We ran r2SCAN+rVV10 on the (11-1) surface of InNbO4 (P2/c) and found that its surface energy is 1.2 J/m2.
When tungsten(VI) oxide (P4/nmm, #129) is calculated with Boltzmann transport at a constant relaxation time (r2SCAN's bands fitted to HSE06's, with spin-orbit coupling), the peak power factor with electrons at 600 K for 10 fs is 28.0 μW/(cm K²), the peak power factor with electrons at 600 K for 10 fs along the best axis is 42.1 μW/(cm K²), the peak power factor with holes at 600 K for 10 fs is 30.4 μW/(cm K²), the peak power factor with holes at 600 K for 10 fs along the best axis is 45.2 μW/(cm K²), the conductivity mass with 10²¹ electrons per cm³ at 600 K is 0.37 mₑ and the Seebeck coefficient with 10²¹ electrons per cm³ at 600 K from the bands alone is -30 μV/K.
When L12 ScRh3 is calculated with DFT (r2SCAN), the magnetic moment is 0.0 μB/atom.
When Y2ZnS4 (Pnma, #62) is calculated with DFT (r2SCAN), the shear modulus is 29 GPa and the Young's modulus is 78 GPa.